CoNi8 (I4/mmm, #139), Pd on the Ni site (next to 1 Co and 11 Ni), 1 out of 24 | PBEsol | unit cell dimension a 7.388 Å | unit cell dimension c 3.483 Å | ⟨d⟩ from the doped site to its 12 NNs 2.502 Å | volume change per atom 1.748 %